Calculated properties

Crystal & System & Theory & Remark & E$_{TS}$ relative to the gas-phase reactant [eV] \\
\hline
Co(CO)$_{3}$(NO)* → Co(CO)$_{2}$(NO)* + CO* on the (110) face of CoAl, Al/Co-terminated, with 2.2 CH$_{3}$CH(CH$_{2}$)CH$_{3}$ nm⁻² preadsorbed & simulation cell of 0.91 nm² in the surface plane & RPBE//rev-vdW-DF2 & any barrier to entering the layer is left out; the saddle is mainly another motion than the bond's breaking; the top lies below the separated reactants or products & -0.77 \\